DFT results

underdense amorphous InGaZnO4 of density 4.75 g/cm³, O atom (neighbours Zn at 1.84 Å (which has 3 O), Zn at 1.85 Å (4 O), Zn at 1.96 Å (4 O)), pristine structure from quench run 6, 1 eV line broadening, absolute energy scale set by the measured peak of ZnO; LAK with a full core hole on r2SCAN geometries (remark: not checked against measurements; a learned potential made the glass); peak cross-section of the O K-edge absorption (1st of 2 peaks): 0.89 Mb; peak cross-section of the O K-edge absorption (2nd of 2 peaks): 0.65 Mb
amorphous Ga-Zn oxide (Ga:Zn = 2:1), O atom (neighbours Ga at 1.90 Å (which has 4 O), Ga at 1.90 Å (4 O), Ga at 2.01 Å (5 O), Zn at 2.22 Å (5 O); 2.72 Å from the defect) at an O vacancy (charge +2; the missing O was bonded to 2 Ga and 1 Zn; nearest metals Zn at 2.4 Å, Ga at 2.5 Å, Ga at 2.8 Å, Ga at 2.9 Å and Zn at 3.3 Å), 1 eV broadening, energy scale calibrated to ZnO's measured peak; LAK with a full core hole on r2SCAN geometries (remark: not checked against measurements; a learned potential made the glass); peak cross-section of the O K-edge absorption (1st of 4 peaks): 1.07 Mb; peak cross-section of the O K-edge absorption (2nd of 4 peaks): 0.90 Mb; peak cross-section of the O K-edge absorption (3rd of 4 peaks): 0.88 Mb; peak cross-section of the O K-edge absorption (4th of 4 peaks): 0.52 Mb
amorphous 3:1:2 indium-gallium-zinc oxide, O atom (neighbours Zn at 1.92 Å (which has 4 O), Ga at 1.92 Å (5 O), In at 2.05 Å (6 O)), pristine structure from quench run 5, 1 eV line broadening, absolute energy scale set by the measured peak of ZnO; LAK with a full core hole on r2SCAN geometries (remark: not checked against measurements; a learned potential made the glass); peak cross-section of the O K-edge absorption (1st of 2 peaks): 0.93 Mb; peak cross-section of the O K-edge absorption (2nd of 2 peaks): 0.72 Mb
amorphous In-Ga oxide (In:Ga = 1:5), O atom (neighbours Ga at 1.81 Å (which has 4 O), Ga at 1.84 Å (4 O), Ga at 2.04 Å (3 O); 2.94 Å from the defect) at an O vacancy (charge 0; the missing O was bonded to 4 Ga; nearest metals Ga at 1.5 Å, Ga at 2.0 Å, Ga at 2.3 Å, Ga at 2.4 Å and Ga at 3.3 Å), 1 eV broadening, energy scale calibrated to ZnO's measured peak; r2SCAN with a full core hole (remark: not checked against measurements; a learned potential made the glass); peak cross-section of the O K-edge absorption (1st of 3 peaks): 1.08 Mb; peak cross-section of the O K-edge absorption (2nd of 3 peaks): 0.72 Mb; peak cross-section of the O K-edge absorption (3rd of 3 peaks): 0.43 Mb
amorphous In-Zn-O with In:Zn = 1:3, O atom (of a hydroxyl; neighbours Zn at 2.01 Å (which has 4 O), In at 2.10 Å (5 O), In at 2.54 Å (6 O); H at 0.997 Å; 1.0 Å from the defect) at interstitial H (charge +1; as a hydroxyl; nearest metals Zn at 2.3 Å, Zn at 2.5 Å, In at 2.8 Å, In at 2.8 Å and In at 3.0 Å), 1 eV broadening, energies calibrated against the measured ZnO peak; LAK with a full core hole on r2SCAN geometries (remark: not checked against measurements; a learned potential made the glass; includes a lasting rearrangement of the glass); peak cross-section of the O K-edge absorption (1st of 2 peaks): 1.36 Mb; peak cross-section of the O K-edge absorption (2nd of 2 peaks): 0.70 Mb
amorphous 5:1:3 indium-gallium-zinc oxide, O atom (neighbours Zn at 1.97 Å (which has 4 O), In at 2.18 Å (5 O), In at 2.20 Å (6 O), In at 2.25 Å (6 O)), pristine structure from quench run 5, 1 eV line broadening, absolute energy scale set by the measured peak of ZnO; r2SCAN with half a core hole (remark: not checked against measurements; a learned potential made the glass); peak cross-section of the O K-edge absorption (1st of 3 peaks): 0.94 Mb; peak cross-section of the O K-edge absorption (2nd of 3 peaks): 1.09 Mb; peak cross-section of the O K-edge absorption (3rd of 3 peaks): 1.04 Mb
amorphous In-Zn oxide (In:Zn = 1:2), O atom (neighbours Zn at 1.90 Å (which has 4 O), Zn at 2.07 Å (4 O), In at 2.24 Å (5 O), In at 2.26 Å (6 O)), defect-free, quenched sample 4, 1 eV broadening, energy scale calibrated to ZnO's measured peak; r2SCAN with a full core hole (remark: not checked against measurements; a learned potential made the glass); peak cross-section of the O K-edge absorption (1st of 3 peaks): 0.96 Mb; peak cross-section of the O K-edge absorption (2nd of 3 peaks): 0.88 Mb; peak cross-section of the O K-edge absorption (3rd of 3 peaks): 0.39 Mb
amorphous 4:1:1 indium-gallium-zinc oxide, O atom (neighbours Zn at 1.96 Å (which has 4 O), In at 2.12 Å (5 O), In at 2.20 Å (6 O), In at 2.24 Å (5 O)), defect-free, quenched sample 5, rearranged to a lower-energy structure, broadened by 1 eV, energy axis aligned to the experimental ZnO peak; LAK with a full core hole on r2SCAN geometries (remark: not checked against measurements; a learned potential made the glass); peak cross-section of the O K-edge absorption (1st of 2 peaks): 1.24 Mb; peak cross-section of the O K-edge absorption (2nd of 2 peaks): 0.58 Mb
amorphous In-Ga-O with In:Ga = 2:1, O atom (neighbours Ga at 1.91 Å (which has 6 O), Ga at 1.93 Å (5 O), In at 2.16 Å (5 O)), pristine structure from quench run 2, 1 eV line broadening, absolute energy scale set by the measured peak of ZnO; LAK with a full core hole on r2SCAN geometries (remark: not checked against measurements; a learned potential made the glass); peak cross-section of the O K-edge absorption (1st of 2 peaks): 0.83 Mb; peak cross-section of the O K-edge absorption (2nd of 2 peaks): 1.03 Mb
amorphous 2:1:3 indium-gallium-zinc oxide, O atom (neighbours Ga at 1.88 Å (which has 4 O), Ga at 1.90 Å (5 O), Zn at 1.96 Å (4 O)), pristine structure from quench run 3, 1 eV line broadening, absolute energy scale set by the measured peak of ZnO; r2SCAN with half a core hole (remark: not checked against measurements; a learned potential made the glass); peak cross-section of the O K-edge absorption (1st of 2 peaks): 1.11 Mb; peak cross-section of the O K-edge absorption (2nd of 2 peaks): 0.99 Mb
amorphous In-Ga-Zn oxide (In:Ga:Zn = 1:3:2), O atom (neighbours Ga at 1.81 Å (which has 4 O), Zn at 1.89 Å (4 O), In at 2.17 Å (5 O)), defect-free, quenched sample 7, 1 eV broadening, energy scale calibrated to ZnO's measured peak; r2SCAN with a full core hole (remark: not checked against measurements; a learned potential made the glass); peak cross-section of the O K-edge absorption (1st of 2 peaks): 0.73 Mb; peak cross-section of the O K-edge absorption (2nd of 2 peaks): 1.06 Mb
amorphous In-Ga-Zn oxide (In:Ga:Zn = 1:2:1), O atom (neighbours Ga at 1.81 Å (which has 4 O), Zn at 1.98 Å (4 O), In at 2.06 Å (5 O)), defect-free, quenched sample 5, 1 eV broadening, energy scale calibrated to ZnO's measured peak; r2SCAN with a full core hole (remark: not checked against measurements; a learned potential made the glass); peak cross-section of the O K-edge absorption (1st of 3 peaks): 0.80 Mb; peak cross-section of the O K-edge absorption (2nd of 3 peaks): 1.16 Mb; peak cross-section of the O K-edge absorption (3rd of 3 peaks): 0.36 Mb